Simulation summary

When Zn migration by the interstitial mechanism in Mo3Si (Pm-3n) is calculated with DFT-r2SCAN, the Bader charge on Zn at the saddle point is -0.43 e, the m_Zn at the TS is 0 μB, the relaxation volume at the saddle point is 20.2 Å³, the nearest zinc-molybdenum distance at the transition state is 2.27 angstrom and the nearest zinc-silicon distance at the transition state is 2.34 angstrom.